Simulation summary

Task: estimate the DFT (PBEsol) result for a (010)-oriented surface of AuCu4Al5 (Cm, #8) (4.1 Å slab).
Answer: workfunction 4.67 eV

Task: estimate the DFT (PBEsol) result for a (010)-oriented surface of ordered Ga0.4Al0.6 (C2/m, #12) (10.3 Å slab).
Answer: workfunction 4.12 eV

Task: estimate the DFT (PBEsol) result for a (111)-oriented surface of PdAl2 (Fm-3m, #225) (17.2 Å slab).
Answer: workfunction 4.15 eV

Task: estimate the DFT (PBEsol) result for a (010)-oriented film of calcium magnesium silicide (CaMgSi) (~9 Å thick, outermost Mg replaced by Li).
Answer: workfunction 3.43 eV

Q: What does DFT (PBE) give for a (100)-oriented surface of bismuth arsenide (BiAs) (C2/m, #12) (7.2 Å slab)?
A: The workfunction is 4.32 eV.

Task: estimate the DFT (PBE) result for a (11-20)-oriented film of ordered Hf0.5Zr0.5 (~10 Å thick, outermost Hf replaced by Fe).
Answer: workfunction 3.35 eV

Q: What does DFT (PBEsol) give for a (010)-oriented surface of orthorhombic tungsten diphosphide (16.7 Å slab)?
A: The workfunction is 4.96 eV.

Q: What does DFT-LDA give for an atomically thin sheet of NbWS4 (C2/m, #12) (1 monolayer)?
A: The workfunction is 6.07 eV.

Q: What does PBEsol+D3 give for Se substituting for I (2-fold site) in a sheet of TeI (1 in 16)?
A: The workfunction is 5.35 eV.

Task: estimate the DFT (PBEsol) result for a (110)-oriented surface of CoCuAl2 (P4/mmm, #123) (6.1 Å slab).
Answer: workfunction 4.78 eV

Q: What does DFT (PBE) give for a (10-10)-oriented surface of 211 MAX phase Zr2CAl (11.4 Å slab)?
A: The workfunction is 3.08 eV.

Q: What does DFT (PBEsol) give for a (11-20)-oriented surface of α-manganese telluride (8.4 Å slab) (remark: not the ground state)?
A: The workfunction is 4.66 eV.
As measured, MnTe (P63/mmc) has a work function of 5.14 eV (film, UPS).

Q: What does r2SCAN meta-GGA give for the (100) surface of Y2Sc2InN5 (C2/m) (19.1 Å film)?
A: The workfunction is 3.32 eV.

Task: estimate the DFT-LDA result for a (110)-oriented surface of ordered Sn0.75Si0.25 (I-42d, #122) (11.2 Å slab).
Answer: workfunction 4.60 eV

Task: estimate the DFT-LDA result for the (110) surface of alpha-WB (I41/amd) (5.5 Å film).
Answer: workfunction 5.05 eV

Q: What does DFT (PBE) give for a (10-10)-oriented surface of WTiN2 (P-3m1, #164) (7.3 Å slab)?
A: The workfunction is 4.33 eV.

Q: What does DFT (PBEsol) give for a (100)-oriented surface of ordered Zr0.5Ti0.5Si (P21/m, #11) (10.3 Å slab)?
A: The workfunction is 3.64 eV.

Task: estimate the WC result for a (010)-oriented film of NiCu2 (~11 Å thick, outermost Cu replaced by Al).
Answer: workfunction 4.51 eV

Task: estimate the PBE+D3(BJ) result for a (010)-oriented surface of AgAu2 (Immm, #71) (8.2 Å slab).
Answer: workfunction 4.65 eV

Task: estimate the DFT (PBE) result for the (001) surface of PdNiSi2 (P21/m) (17.5 Å film).
Answer: workfunction 4.67 eV

Task: estimate the DFT (PBEsol) result for a (100)-oriented surface of PdNiGe2 (Pmn21, #31) (7.0 Å slab).
Answer: workfunction 4.62 eV

Q: What does DFT (PBE) give for a (010)-oriented surface of ordered PtGe0.5Si0.5 (P21/m, #11) (5.5 Å slab)?
A: The workfunction is 4.73 eV.

Q: What does DFT (PBEsol) give for a (11-20)-oriented surface of δ-tungsten mononitride (8.5 Å slab)?
A: The workfunction is 4.56 eV.
Measurements on WN (phase not stated) find a work function of 5 eV (capacitor top electrode material).

Q: What does DFT (PBE) give for a (010)-oriented surface of Nb2Se3 (P21/m, #11) (3.4 Å slab)?
A: The workfunction is 4.64 eV.